Simulation summary

amorphous InGaZnO4, O atom (bonded to 1 In, 2 Ga and 1 Zn at 1.85 to 2.40 Å), defect-free, quenched sample 2 by LAK on r2SCAN geometries (remark: such values missed their lab check; a learned potential made the glass) -> quadrupole coupling C_Q of ¹⁷O 3.44 MHz